bare Cu(111), reaction [C2H3O2]* + Ru(PhEt)(Et-chd) → [C2H3O2]Ru(PhEt)* + Et-chd (Ru(PhEt)(Et-chd) = (1-ethyl-1,4-cyclohexadiene)(ethylbenzene)ruthenium) at a full inhibitor layer of acetic acid (bound by AcOH → C2H3O2* + ½ H2; 6.7 per nm²), 1.48 nm² cell, gas at 10 Pa by transition-state theory on optB88-vdW//r²SCAN+rVV10 (remark: not checked against measurements; from a constrained structure, not a true saddle; the true top may be higher; with estimated vibrations) => Arrhenius activation energy of the reaction from the adsorbed state (250 °C) 1.86 eV, log10 of the rate constant of the reaction from the adsorbed state in s⁻¹ (250 °C) -2.0, log10 of the reaction probability per collision (250 °C) -14.7
bare Ru(0001), reaction [C4H11O3Si]H* + HfCp(NMe2)3 → [C4H11O3Si]Hf(C5H5)(NMe2)2* + HNMe2 (HfCp(NMe2)3 = (cyclopentadienyl)tris(dimethylamido)hafnium) at a full inhibitor layer of butyltrihydroxysilane (bound by Si(nBu)(OH)3 → SiC4H11O3* + ½ H2; 5.1 per nm²), 1.57 nm² cell, gas at 10 Pa by transition-state theory on optB88-vdW//r²SCAN+rVV10 (remark: not checked against measurements; from a constrained structure, not a true saddle; the final products' energy is unknown; with estimated vibrations) => log10 of the net rate per site in s⁻¹, ignoring competing reactions (150 °C) -44.6, log10 of the net rate per site in s⁻¹, ignoring competing reactions (250 °C) -37.4, log10 of the net rate per site in s⁻¹, ignoring competing reactions (350 °C) -32.5
W (110), bare, reaction C6H9* + H2O → BuCCH + OH* at a full inhibitor layer of 1-hexyne (bound by BuCCH → C6H9* + ½ H2; 5.4 per nm²), 1.48 nm² cell by rev-vdW-DF2//r²SCAN+rVV10 (remark: r2SCAN+rVV10 missed its lab check on layers' densities and losses) => activation barrier (from the adsorbed state) 0.37 eV, transition-state energy (relative to the separated reactants) 0.04 eV, reaction energy (from the separated reactants to the adsorbed products) -1.44 eV, reaction energy (from the separated reactants to the separated products) 2.69 eV, desorption energy of the gaseous product 4.13 eV
bare TiN(100), reaction Ru(tmm)(CO)3 → Ru(tmm)(CO)2* + CO* (Ru(tmm)(CO)3 = tricarbonyl(trimethylenemethane)ruthenium) at a full inhibitor layer of (dimethylamino)dimethyl(octyl)silane (bound by SiMe2(nOct)(NMe2) → SiC12H28N* + ½ H2; 1.1 per nm²), 1.78 nm² cell by rev-vdW-DF2//r²SCAN+rVV10 (remark: not checked against measurements; other bonds change too) => reaction energy (from the separated reactants to the adsorbed products) -0.32 eV
amorphous HfO₂ film surface with an areal OH density of 6.7/nm², tricarbonyl(trimethylenemethane)ruthenium adsorbed on a full inhibitor layer of ethanol (bound by EtOH + OH* → C2H5O* + H2O; 5.9 per nm²), 1.19 nm² cell by rev-vdW-DF2//r²SCAN+rVV10 (remark: not checked against measurements; one patch of a glass that a learned potential made) => molecular adsorption energy (negative if bound) -0.51 eV
Si-H/NH-terminated β-Si₃N₄(0001) (6.0 and 6.0 nm⁻², respectively), reaction MoF6 → MoF5* + F* (opening one of the surface's Si-N bonds), 1.50 nm² cell, gas at 10 Pa by transition-state theory on HSE06-D3(BJ)//r²SCAN+rVV10 (remark: r2SCAN+rVV10 missed its lab check on sticking probabilities; includes a rearrangement of the surface; the adsorbed molecule has a nearly broken bond; the path was followed in a higher electronic state; the product can fall back, so it assumes a further step that takes 1 s; with estimated vibrations) => log10 of the net rate per site in s⁻¹, ignoring competing reactions (150 °C) -38.1, log10 of the net rate per site in s⁻¹, ignoring competing reactions (250 °C) -28.7, log10 of the net rate per site in s⁻¹, ignoring competing reactions (350 °C) -23.6, log10 of the net rate per site in s⁻¹, ignoring competing reactions (450 °C) -20.6
amorphous MoO3 with 4.1 OH per nm² (a model of molybdenum's native oxide), reaction O-H* + MoO2Cl2 → O-MoO2Cl* + HCl at a full inhibitor layer of acetic acid (bound by AcOH + OH* → C2H3O2* + H2O; 4.1 per nm²), less one molecule per cell,, 1.46 nm² cell, gas at 10 Pa by transition-state theory on ωB97M-V//r²SCAN+rVV10 (remark: not checked against measurements; a structure isn't fully relaxed; from a constrained structure, not a true saddle; one patch of a glass that a learned potential made; the reference layer relaxed to a lower form; with estimated vibrations) => log10 of the net rate per site in s⁻¹, ignoring competing reactions (250 °C) 1.0, log10 of the net rate per site in s⁻¹, ignoring competing reactions (400 °C) 0.5, log10 of the net rate per site in s⁻¹, ignoring competing reactions (550 °C) 0.3
amorphous SiO₂ film surface with an areal OH density of 4.1/nm², bis(ethylcyclopentadienyl)ruthenium adsorbed on a full inhibitor layer of phenylphosphonic acid (bound by PhPO3H2 + OH* → PC6H6O3* + H2O; 3.4 per nm²), less one molecule per cell,, 1.45 nm² cell by r²SCAN+rVV10 (remark: one patch of a glass that a learned potential made; the slab has a lower form) => shortest distance from the molecule's C to an inhibitor's H 2.53 Å, height of the precursor's Ru above the undisturbed layer's top heavy atom -0.2 Å, net Bader charge of the adsorbed molecule 0.02 e
4H-SiC(0001) surface with one OH group bonded to each topmost Si, bis(cyclopentadienyl)ruthenium adsorbed, 0.98 nm² cell by r²SCAN+rVV10 (remark: on the hexagonally stacked one of this polytype's two terraces) => shortest distance from the molecule's H to the surface's O 2.34 Å, net Bader charge of the adsorbed molecule 0.01 e
amorphous Al₂O₃ film surface with an areal OH density of 7.2/nm², reaction O-[C8H11O2Si]* + MoCl5 → O-MoCl4* + [C8H11O2Si]Cl at a full inhibitor layer of trimethoxy(phenyl)silane (bound by SiPh(OMe)3 + H* → SiC8H11O2* + CH4O; 1.8 per nm²), less one molecule per cell,, 1.11 nm² cell by r²SCAN+rVV10 (remark: not checked against measurements; an unconfirmed saddle; one patch of a glass that a learned potential made; the slab has a lower form) => transition-state energy (relative to the separated reactants) -0.45 eV, activation barrier (from the adsorbed state) 1.23 eV
Mo (110), bare, MoF6 adsorbed on a full inhibitor layer of butanal (bound by butanal → C4H7O* + ½ H2; 5.9 per nm²), 1.54 nm² cell, gas at 10 Pa by transition-state theory on rev-vdW-DF2//r²SCAN+rVV10 (remark: not checked against measurements; each molecule is taken to wait as the bound ion; the adsorbed precursor is ionized, so this holds only at about one per cell; with estimated vibrations) => log10 of the equilibrium fractional coverage by the intact molecule, ignoring reactions (400 °C) -2.3
Si(100)-(2×1), with one Cl on each dimer atom, MoOCl4 adsorbed, 1.18 nm² cell, gas at 10 Pa by transition-state theory on optB88-vdW//r²SCAN+rVV10 (remark: not checked against measurements) => log10 of the equilibrium fractional coverage by the intact molecule, ignoring reactions (250 °C) -7.9
amorphous Ta₂O₅ film surface with an areal OH density of 4.7/nm², reaction Ru(PhEt)(Et-chd) → RuC8H12* + C8H10* (and then C8H10 leaves to the gas; Ru(PhEt)(Et-chd) = (1-ethyl-1,4-cyclohexadiene)(ethylbenzene)ruthenium), 1.27 nm² cell by r²SCAN+rVV10 (remark: crowded by its periodic images; one patch of a glass that a learned potential made; the saddle may be that of another motion; the slab has a lower form) => Ru-C distance at the transition state (a bond that the reaction breaks) 3.17 Å, lower bound on the transition state's imaginary frequency 53 cm-1, zero-point correction to the transition-state energy (relative to the separated reactants) 0.00 eV
disordered RuO2 layer on Ru(0001), with 3.8 OH per nm² (a model of ruthenium's native oxide), reaction MoO2Br2 → MoO2Br* + Br*, 1.57 nm² cell, gas at 10 Pa by transition-state theory on r²SCAN+rVV10 (remark: this method missed its lab check on sticking probabilities; includes a change of the surface's moments; one patch of a glass that a learned potential made; the adsorbed molecule has a nearly broken bond; the product can fall back, so it assumes a further step that takes 1 s; the product may have a lower form; the saddle may be that of another motion; with estimated vibrations) => log10 of the net rate per site in s⁻¹, ignoring competing reactions (150 °C) -11.9, log10 of the net rate per site in s⁻¹, ignoring competing reactions (250 °C) -9.5, log10 of the net rate per site in s⁻¹, ignoring competing reactions (350 °C) -7.9, log10 of the net rate per site in s⁻¹, ignoring competing reactions (450 °C) -6.8
Si₀.₅Ge₀.₅(100) surface with each dimer's Si bearing OH and its Ge bearing H, on alternate sides of the dimer row, reaction Ge-H* + Ru(tmm)(CO)3 → Ge-Ru(CO)3(tmm·H)* (Ru(tmm)(CO)3 = tricarbonyl(trimethylenemethane)ruthenium) at a full inhibitor layer of (dimethylamino)trimethylsilane (bound by SiMe3(NMe2) + H* → SiC3H9* + C2H7N; 3.3 per nm²), less one molecule per cell,, 1.22 nm² cell by HSE06-D3(BJ)//r²SCAN+rVV10 (remark: not checked against measurements; one random arrangement of the alloy) => reaction energy (from the separated reactants to the adsorbed products) 0.62 eV
amorphous WO3 with 4.1 OH per nm² (a model of tungsten's native oxide), carrying the product of Ru(PhEt)(Et-chd) → Ru(PhEt)* + Et-chd, H2 adsorbed, 1.46 nm² cell by r²SCAN+rVV10 (remark: one patch of a glass that a learned potential made; the precursor's own reaction is doubtful) => change in the cell's dipole moment on adsorption (positive if its positive end points outward) -0.01 e Å, zero-point correction to the adsorption energy 0.06 eV, harmonic entropy of adsorption (250 °C, 1 bar) -80 J/(mol K)